Ti2CrN3 (P-3m1), +4.5% shear strain between [1-100] and [0001]; LDA; theoretical bandgap energy: 0.00 eV
trigonal SnSi2Ge3 (P3m1), +0.5% [0001] uniaxial strain; GFN1-xTB (tight binding) (remark: without LO-TO splitting); highest-frequency Γ mode without LO–TO splitting: 344 cm⁻¹
omega-phase Hf; PBEsol; DOS within ~0.2 eV of EF: 0.794 states/eV per atom; avg. Fermi velocity vF: 3.521 10⁵ m/s; Hill shear modulus: 64.46 GPa; Young's modulus (Voigt–Reuss–Hill average): 162.5 GPa; C11: 208.1 GPa; C12: 80.55 GPa; vs measured: Hf (P63/mmc): Young's modulus 137.9 GPa; Hf (hcp, P63/mmc): shear modulus 56 GPa
tetragonal GeO2; PBE0; theoretical minimum vertical band gap: 4.335 eV; vs measured: optical gap 5.35 eV (rutile, direct-allowed transition)
orthorhombic tantalum vanadium rhodium boride (Ta3V2Rh5B5) (Pmmn); PBE; enthalpy of formation: -0.51 eV/atom
rock-salt PbTe (Fm-3m); WC; theoretical bandgap energy: 0.64 eV; vs measured: band gap 0.31 eV (rock salt, 300 K)
rhombohedral ordered Hf0.5Zr0.5C (R-3m), (0001) plane strained biaxially by +2%, remaining dimensions unchanged; LDA; DOS within ~0.2 eV of EF: 0.149 states/eV per atom; total energy per atom referenced to zero strain: 17.59 meV atom⁻¹; half-trace of the in-plane stress tensor (compression negative): 11.46 GPa
orthorhombic BiIn3PAs3 (Amm2); PBE; enthalpy of formation: -0.06 eV/atom
tetragonal ordered InTe0.6S0.4 (I4/mmm), -3% [100] uniaxial strain; PBEsol (remark: doubtful: the result may have an error that comes from the set-up or the analysis); largest In–ligand distance in the first coordination shell: 3.009 angstrom
trigonal SnPI (P3m1); PBE+D3(BJ) (remark: doubtful: the cell is unstable against strain in DFT); C11: 74.45 GPa; C12: 36.34 GPa; C13: 14.77 GPa; C33: 24.44 GPa; C44: -11.29 GPa
hexagonal tungsten sulfide (WS2) (P6_3/mmc); PBE; theoretical bandgap energy: 0.88 eV; vs measured: band gap 1.35 eV (indirect, bulk)
monoclinic ordered Ga0.25Al0.75As0.75Sb0.25 (Cm), +1.5% shear deformation between [001] and [010]; GFN1-xTB (tight binding); total energy per atom referenced to zero strain: 0.221 meV atom⁻¹; shear stress: 0.318 GPa
TaNiSi (F-43m); PBEsol; mean atomic volume: 14.7 Å^3/atom
tetragonal ordered Ba0.5Ca0.5HfO3 (P4mm), P4mm configuration, 67% heteroatomic pairs; LDA; enthalpy of formation: -3.63 eV/atom
monoclinic zirconium tantalum carbide (ZrTa2C3) (P2_1/m), +1% [001] uniaxial strain; r2SCAN; DOS within ~0.4 eV of EF: 0.276 states/eV per atom; total energy per atom referenced to zero strain: 1.691 meV atom⁻¹; axial stress under uniaxial loading (tensile positive): 4.603 GPa
Ge5C3 (P-43m); SCAN (remark: doubtful); Hill shear modulus: 94.32 GPa; Young's modulus (Voigt–Reuss–Hill average): 230.2 GPa; C11: 236.3 GPa; C12: 87.54 GPa; C44: 110.5 GPa; Hill-averaged Poisson ratio: 0.220